Within HSE06, Sr3SnSe4 (space group #214) is found to have a calculated band gap of 2.7 eV. Tb2Ni2Ir2As3 (space group #119) was studied in r2SCAN (remark: 4f moments left out), where its net magnetic moment equals 0.0 μB per atom.